Simulation summary

PdAu2Zn2 [R-3m], (0001) biaxial strain, ε∥ = -1.5%, ε⊥ = 0
functional: HSE06
theoretical bandgap energy: 0.0 eV

CsRbIn2Br6 [Cm]
functional: PBEsol
VRH shear modulus G: 2.88 GPa
VRH-averaged elastic modulus E: 7.43 GPa
highest phonon frequency at q = 0 for the cell used in the calculation: 226.8 cm⁻¹
mixing energy relative to CsInBr3 and RbInBr3 in the Imm2 structure: 0.616 meV per atom
Voigt-Reuss-Hill Poisson ratio ν_VRH: 0.291
longitudinal sound velocity vl (polycrystalline): 1.629 km s⁻¹

SrLa [P4/nmm]
functional: PBEsol
elastic stiffness constant C33: 32.15 GPa
elastic stiffness constant C44: 14.33 GPa
free-carrier plasma energy averaged over all directions: 2.796 eV
basal-plane Drude plasma energy ħω_p: 3.267 eV
Drude plasma energy ħω_p along the c axis: 1.450 eV
bulk resistivity × MFP, directional mean: 19.74 10⁻¹⁶ Ω m²

Ca3LaY3O9 [R3]
functional: MACE-MPA-0+D3(BJ) (machine-learned potential)
average volume per atom: 16 Å³/atom